First-principles data

We ran HSE06@PBE on a (001)-oriented surface of AlLiO₂ (#92) (9.4-Å-thick slab) and found that its calculated band gap is 5.53 eV.